First-principles data

cleavage of the W–O bond by H2SO4 in water for the WO2(OH)-OWO2OH cluster model of WO3, 3 extra explicit H2O, [preassociated etchant] = 1 M, via initial coordination of the entering group to the metal by B3LYP-D4/C-PCM (remark: this method missed its lab check; a lower path may exist; the metal has fewer neighbors than in many solids, so may react far more easily than its film; the metal may hold too few waters; ωB97M-V's barriers on metals are below measured ones; forms with a further bridge, which can be much lower, were left out) → Gibbs free energy increase at 25 °C between the two points that define the ωB97M-V barrier 57.7 kJ mol⁻¹
V_O in a-In-Ga-Zn-O (In:Ga:Zn = 1:3:6), 154-atom cell, configuration 4 by HSE06 (relaxed in HSE06) (remark: a learned potential made the glass; not checked against measurements; corrected for the glass's own relaxation) → long-range diffusion barrier relative to the most stable site, q = +2 1.19 eV
an isolated pair of neutral P and Pt atoms, lowest electronic state found, head-on collision, by centre-of-mass energy by scalar-relativistic ωB97M-V (remark: not checked against measurements; lacks spin-orbit coupling, which matters here) → apsis of the collision at 1 eV 1.627 Å, apsis of the collision at 3 eV 1.572 Å, apsis of the collision at 10 eV 1.451 Å, apsis of the collision at 30 eV 1.277 Å, apsis of the collision at 100 eV 1.044 Å
amorphous Al2O3 surface with an OH density of 7.2 nm⁻², reaction O-[C4H12NSi]* + MoOF4 → O-MoOF3* + [C4H12NSi]F at a full inhibitor layer of bis(dimethylamino)dimethylsilane (bound by SiMe2(NMe2)2 + H* → SiC4H12N* + C2H7N; 1.8 per nm²), 1.11 nm² supercell, gas pressure 10 Pa by transition-state theory on r²SCAN+rVV10 (remark: not checked against measurements; from a constrained structure, not a true saddle; one patch of a glass that a learned potential made; other bonds change too; the slab has a lower form; with estimated vibrations) → log10 of the forward prefactor in s⁻¹ at 400 °C, with the adsorbed state as the initial state 13.2, log10 of the surface reaction rate constant relative to the adsorbed state, k in s⁻¹, T = 400 °C -0.1
InGaZnO4 (amorphous, quench rate = 3 K/ps), O atom (bonded to 1 In, 1 Ga and 2 Zn; 2.88 Å from the defect) at an O vacancy holding one H (charge +1; as H on metal; the missing O was bonded to 1 Ga and 2 Zn; nearest metals Ga at 1.5 Å, Zn at 2.0 Å, Zn at 2.6 Å, Ga at 2.9 Å and Ga at 2.9 Å) by LAK on r²SCAN geometries (remark: such values missed their lab check; a learned potential made the glass; includes a lasting rearrangement of the glass) → ¹⁷O C_Q -1.54 MHz
single Ga atom on free-standing ML 1H-MoS2 with a pair of nearest-neighbour vacant S columns by rev-vdW-DF2 on r²SCAN+rVV10 geometries (remark: the same calculation in r2SCAN+rVV10 missed its lab check) → E_sheet + E_free atom − E_sheet+atom at the most stable site 2.65 eV, E_TS − E_free atom for penetration through the sheet -1.09 eV, relative energy of the deepest site (zero: adatom on pristine sheet) -1.34 eV, saddle-point energy for permeation through the sheet, relative to an adatom on the pristine sheet 0.22 eV
polar orthorhombic (Pca21) HfO2 with N on 1.56% of the anion sites and F on 1.56% of the anion sites, stress-free, Hf32O62NF cell by r²SCAN+rVV10 (remark: not checked against measurements) → bulk modulus K (VRH) 230 GPa, G_VRH 120 GPa
bare AlN (10-10) substrate, Cl atom (bonded to Al of the surface) of reacted SiMe3Cl (split into C3H9Si (on Al and N) and Cl (on Al)), adsorbed at a surface density of 1.08 × 10¹⁴ per cm² by HSE06 ΔSCF on r²SCAN+rVV10 geometries (remark: its lab check passed, but had no case like this; other products may be lower) → chlorine 2p3/2 ionisation energy referred to the adsorbate-free surface's vacuum level after calibration against a single measured line 203.42 eV
OH-terminated amorphous SiO2 (4.1 OH nm⁻²), etch step (*O)3Si(OH) + H2O(g) + NH3(g) → (*O)2Si(OH)2 + *OH + NH3(g) (H2O breaking the Si-O back bond, with NH3 as the proton's relay), at the Si atom initially coordinated to four O atoms at 1.59, 1.62, 1.64 and 1.65 Å, breaking the 1.62 Å bond, 1.45 nm² supercell by HSE06-D3(BJ)//r²SCAN+rVV10 (remark: not checked against measurements; one patch of a glass that a learned potential made; one site of one small amorphous model; the surface is metastable, as it has a lower form) → co-adsorption energy of the two reactant molecules (negative if bound) -1.57 eV, ΔE_rxn with reactants and products at infinite separation 0.22 eV, ΔE_rxn (separated reactants → separated products, best site found) -1.27 eV, E(adsorbed products) − E(separated reactants) -0.59 eV
gaseous Hf(NH2)(NMe2)⁻, doublet, anion of: amido(dimethylamido)hafnium by ωB97X-D3(BJ) (remark: more diffuse functions might bind the anion more) → shortest centre–ligand Hf–N bond distance 2.065 Å, largest Hf–N separation between centre and ligand 2.078 Å, θ(N–Hf–N) 134 °
β-Si3N4(0001) with 6.0 OH and 6.0 NH per nm², reaction O-H* + Ru(EtCp)(NC4H4) → O-Ru(EtCp)* + pyrrole (Ru(EtCp)(NC4H4) = (ethylcyclopentadienyl)(pyrrolyl)ruthenium), 1.50 nm² cell, gas at 10 Pa by transition-state theory on HSE06-D3(BJ)//r²SCAN+rVV10 (remark: r2SCAN+rVV10 missed its lab check on sticking probabilities; the slab has a lower form) → k_B T² d ln k/dT for the reaction from the adsorbed state at 250 °C 1.30 eV, log10 of the surface reaction rate constant relative to the adsorbed state, k in s⁻¹, T = 250 °C 0.6, log10(k_rev/s⁻¹) at 250 °C 9.4, log10 γ (γ = reaction probability per collision) at 250 °C -9.0
gaseous InMe2Et, name: ethyldimethylindium by binary-encounter-Bethe (BEB) theory on Hartree-Fock orbitals with an ωB97M-V threshold (remark: not checked against measurements) → σ_ion (total, electron impact, 10 eV) 0.295 Å², σ_ion (total, electron impact, 12 eV) 0.960 Å², σ_ion (total, electron impact, 15 eV) 2.37 Å², σ_ion (total, electron impact, 20 eV) 6.02 Å², σ_ion (total, electron impact, 30 eV) 11.0 Å², σ_ion (total, electron impact, 50 eV) 15.2 Å²
gas-phase ligand exchange Mo(N(CH3)2)4 + BH3 → MoH(N(CH3)2)3 + BH2N(CH3)2 by ωB97M-V//ωB97X-D3(BJ) → singlet-path transmission coefficient κ (Eckart tunneling, highest TS, 100 °C) 1, singlet-path transmission coefficient κ (Eckart tunneling, highest TS, 200 °C) 1, singlet-path transmission coefficient κ (Eckart tunneling, highest TS, 300 °C) 1, singlet-path transmission coefficient κ (Eckart tunneling, highest TS, 400 °C) 1
amorphous Ta2O5 surface with an OH density of 4.7 nm⁻², reaction Si(nPr)(OMe)3 → Si(nPr)(OMe)2* + OMe* (Si(nPr)(OMe)3 = trimethoxy(propyl)silane), slab cell with a surface area of 1.27 nm² by HSE06-D3(BJ)//r²SCAN+rVV10 (remark: not checked against measurements; one patch of a glass that a learned potential made; the slab has a lower form) → energy of the adsorbed products relative to the separated reactants, with surface annealing -1.59 eV
Ni5Al3 (space group Cmmm), Al_Ni-V_Ni pair, cell chosen so that a < b by DFT (PBEsol) (remark: the same calculation in r2SCAN missed its lab check on diffusion in compounds) → activation energy for migration along [001] 1.91 eV, Q∥c (formation plus migration), stoichiometric crystal at 300 °C 3.30 eV, diffusion barrier along [001] with the lowest metastable state along the pathway as the energy zero 1.86 eV
gas-phase dissociative electron attachment e⁻ + InCpMe2 → InCpMe + CH3⁻ by r²SCAN-D4//ωB97X-D3(BJ) (remark: not checked against measurements) → thermochemical threshold E_th(0 K) 2.35 eV
initially clean Mo(100) after adsorption of 1.3 S atoms per nm², removal of one surface atom as Mo(g), A = 0.79 nm² per surface cell by RPBE//r²SCAN+rVV10 (remark: not checked against measurements; a rebuilt layer, which a real surface needn't reach; an upper bound; r2SCAN+rVV10's magnetism here may be an artefact) → energy of removal at the most favourable site found, using surface ligands where any are needed 5.89 eV
Si(100)-(2×1), with one F on each dimer atom, etch step (*Si)2(*SiF)SnF + HF(g) → (*Si)2SnF2 + *SiHF (HF breaking the Sn-Si dimer bond; Sn in place of the reacting Si atom), 1.18 nm² cell by HSE06-D3(BJ)//r²SCAN+rVV10 (remark: r2SCAN+rVV10 missed its lab check on barriers) → forward barrier from the adsorbed state 1.25 eV, E_TS (relative to separated reactants) 0.98 eV, reverse activation energy 1.37 eV
clean W(110), H2 adsorbed on a full inhibitor layer of trimethoxy(propyl)silane (bound by Si(nPr)(OMe)3 → SiC5H13O2* + CH2O* + ½ H2; 2.0 per nm²), slab cell with a surface area of 1.48 nm² by RPBE//r²SCAN+rVV10 (remark: r2SCAN+rVV10 missed its lab check on layers' densities and losses; the reference surface relaxed to a lower form) → molecular adsorption energy (negative if bound) 0.04 eV
gas-phase dissociation CoMe(CO) → Co(CO) + CH3 by B2GP-PLYP-D3(BJ)//ωB97X-D3(BJ) (remark: not checked against measurements) → dissociation energy at 0 K 3.01 eV
atomic Cl adsorbed on hydroxylated monoclinic ZrO2(-111), with 2.3 terminal OH, 2.3 bridging OH and 2.3 H2O per nm², adsorbate surface density 0.75 × 10¹⁸ m⁻² by rev-vdW-DF2//r²SCAN+rVV10 (remark: not checked against measurements) → E_ad (negative values indicate attraction to the surface) -1.34 eV, E_ad referenced to 0.5 Cl2 0.07 eV
amorphous multicomponent oxide with In, Ga and Zn cations in a mole ratio of 1:3:2, Zn atom (neighbours O at 2.00, 2.05, 2.06, 2.10 and 2.12 Å; nearest metal Ga at 2.96 Å), defect-free, melt-quenched sample 4 by DFT (r2SCAN) (remark: not checked against measurements; a learned potential made the glass) → initial-state Zn 1s core-level shift (CLS) from the mean Zn binding energy in the defect-free film -0.28 eV
the aqueous cleavage of the Ge-F bond of [GeF5-F]²⁻ by acid hydrolysis with H3O⁺, 3 further explicit waters, etchant at 1 mol/L, an alternative to the lowest path found, dissociative path by ωB97M-V/C-PCM//B3LYP-D4 (remark: this method missed its lab check; the vibrations don't confirm a saddle) → overall free-energy barrier ΔG‡ (25 °C, largest climb from the reactants or any earlier minimum) 72.7 kJ mol⁻¹
bare RuAl(110), etch step HF(g) → F (on 1 Al) + H (on 1 Al and 2 Ru) (HF breaking its H-F bond), 1.00 nm² cell by rev-vdW-DF2//r²SCAN+rVV10 (remark: not checked against measurements; its electronic state is in doubt; r2SCAN+rVV10's magnetism here may be an artefact) → adsorption energy of the unreacted molecule (negative = exothermic) -0.25 eV, energy of reaction, separated reactants to product -1.50 eV